orthorhombic K<sub>2</sub>Rb<sub>2</sub>SeS in Pmn2<sub>1</sub>, -1% biaxial strain in the (010) plane by PBEsol => E(ε) − E(0) 0.804 meV per atom, mean in-plane stress σ<sub>∥</sub> (positive = tensile) -0.393 GPa
orthorhombic RuZr<sub>2</sub>Si<sub>2</sub> in Immm by HISS => calculated E<sub>gap</sub> 0.00 eV
tetragonal CuNb<sub>4</sub>Sc in P4/mmm by r2SCAN => ρλ along the c-axis 21.40 10⁻¹⁶ Ω m²
Li3YSc2S3Te3 in P31m, +1.6% biaxial strain in the (10-10) plane by PET-OMAD-S (machine-learned potential) => cell volume per atom 24.6 Å³/atom